Simulation summary

At the r2SCAN+rVV10 level, a Zn atom (in C6H18SbSi2Zn; bonded to Sb, and to O of the surface) of the adsorbed product of the step O-ZnCl* + Sb(SiMe3)3 → O-Zn(Sb(SiMe3)2)* + SiMe3Cl (earlier: ZnCl2 binds at O-H and loses Cl as HCl) on low-cristobalite SiO2 (101) facet terminated by single silanols at 4.9/nm² (coverage = 0.61/nm2) (remark: the product may have lower forms) shows a d(Zn–Sb) of 2.50 Å, an interatomic distance of the Zn-O bond (adsorbate to substrate) of 1.82 Å and a z coordinate relative to the highest non-hydrogen atom of the slab without adsorbate of 0.6 Å.